compound  case  theory  remark  result
Pt(111) with subsurface interstitial F  F coverage of 2.1 atoms/nm², most favorable site at most 2.15 Å beneath the surface  rev-vdW-DF2  metastable, as a structure with a displaced host atom lies lower  frequency ν of the softest of the three localized F modes with the host held fixed 204 1/cm; wavenumber ν̃ of the second highest of three localised fluorine vibrations in a static lattice 211 1/cm; highest of the three vibrational frequencies of F (host atoms fixed) 364 1/cm
activated complex for fluorine diffusion into the (111) face of Al3Sc terminated by aluminum and scandium  F areal density 1.1 nm⁻², path endpoints: lowest-energy sites on the surface and up to 2.15 Å below it  rev-vdW-DF2  -  lower transverse-mode frequency of fluorine in the rigid-lattice approximation 246 1/cm; higher of the two F vibrational frequencies perpendicular to the path (host atoms fixed) 252 1/cm
atomic F on the Si-terminated tetragonal WSi2(112) surface  1.2 F atoms per nm², energetically preferred site  rev-vdW-DF2  -  frequency ν of the softest of the three localized F modes with the host held fixed 36 1/cm; wavenumber ν̃ of the second highest of three localised fluorine vibrations in a static lattice 131 1/cm; highest of the three vibrational frequencies of F (host atoms fixed) 607 1/cm
interstitial F in the subsurface of Si-terminated C54-TiSi2(111)  axes a < b < c, the most weakly bound atom of an adsorbed layer of 4.4 F atoms/nm² (3 per cell), with the others left on the surface, most stable site up to 2.15 Å deep  rev-vdW-DF2  the clean surface is partly reconstructed  frequency ν of the softest of the three localized F modes with the host held fixed 207 1/cm; wavenumber ν̃ of the second highest of three localised fluorine vibrations in a static lattice 346 1/cm; highest of the three vibrational frequencies of F (host atoms fixed) 446 1/cm
an extra F atom in amorphous MoN  in one cell, at the highest saddle of the easiest endless path, with nearby atoms Mo 2.06, Mo 2.07, Mo 2.14, N 2.21, N 2.23, N 2.33, Mo 2.51 Å away  DFT (r2SCAN)  a learned potential made the glass; no mode is imaginary here, as the unstable one also moves the host  frequency of the lowest of three localized F vibrations with the host held fixed 242 1/cm; frozen-host F vibrational frequency ν2 (second of three in ascending order) 460 1/cm; highest of the three F vibrational frequencies with host atoms fixed 597 1/cm
added fluorine atom in amorphous WN  in one cell, at the highest saddle of the easiest endless path, with nearby atoms W 1.99, W 2.13, W 2.14, N 2.26, N 2.27 Å away  DFT (r2SCAN)  a learned potential made the glass; no mode is imaginary here, as the unstable one also moves the host  frequency of the lowest of three localized F vibrations with the host held fixed 136 1/cm; frozen-host F vibrational frequency ν2 (second of three in ascending order) 442 1/cm; highest of the three F vibrational frequencies with host atoms fixed 601 1/cm
added fluorine atom in amorphous Ta4N5  single-cell value, site of lowest energy, neighbors Ta (2.09 Å), Ta (2.25 Å), Ta (2.40 Å)  DFT (r2SCAN)  a most stable site has a host atom moved to another place, and a lower one may have been missed; a learned potential made the glass  frequency of the lowest of three localized F vibrations with the host held fixed 261 1/cm; frozen-host F vibrational frequency ν2 (second of three in ascending order) 286 1/cm; highest of the three F vibrational frequencies with host atoms fixed 408 1/cm
subsurface interstitial F under the Al/Rh-terminated RhAl(110) surface  1.3 F atoms/nm², most stable site 2.15 to 4.3 Å deep  rev-vdW-DF2  -  frequency ν of the softest of the three localized F modes with the host held fixed 255 1/cm; wavenumber ν̃ of the second highest of three localised fluorine vibrations in a static lattice 265 1/cm; highest of the three vibrational frequencies of F (host atoms fixed) 497 1/cm
atomic F adsorbate on the Si-terminated Mo3Si (110) facet  1.5 F atoms per nm², energetically preferred site  rev-vdW-DF2  -  frequency ν of the softest of the three localized F modes with the host held fixed 89 1/cm; wavenumber ν̃ of the second highest of three localised fluorine vibrations in a static lattice 120 1/cm; highest of the three vibrational frequencies of F (host atoms fixed) 584 1/cm
the transition state for diffusion of F into the Si-terminated CoSi2(111) surface  2.0 F atoms/nm², between its most stable site on the surface and that up to 2.58 Å deep  rev-vdW-DF2  the saddle leads to a state with a displaced host atom  lower transverse-mode frequency of fluorine in the rigid-lattice approximation 228 1/cm; higher of the two F vibrational frequencies perpendicular to the path (host atoms fixed) 375 1/cm
adatom of fluorine on the NiSi(111) surface terminated by a mixed nickel–silicon layer  axes b < a < c, the most weakly bound atom of an adsorbed layer of 5.2 F atoms/nm² (4 per cell), with the others left on the surface, most stable site  rev-vdW-DF2  -  frequency ν of the softest of the three localized F modes with the host held fixed 96 1/cm; wavenumber ν̃ of the second highest of three localised fluorine vibrations in a static lattice 137 1/cm; highest of the three vibrational frequencies of F (host atoms fixed) 602 1/cm
interstitial fluorine just below the silicon-terminated (10-12) surface of TaSi2  F coverage of 1.0 atoms/nm², most favorable site at most 2.15 Å beneath the surface  rev-vdW-DF2  a host atom moved far off its site  frequency ν of the softest of the three localized F modes with the host held fixed 256 1/cm; wavenumber ν̃ of the second highest of three localised fluorine vibrations in a static lattice 267 1/cm; highest of the three vibrational frequencies of F (host atoms fixed) 376 1/cm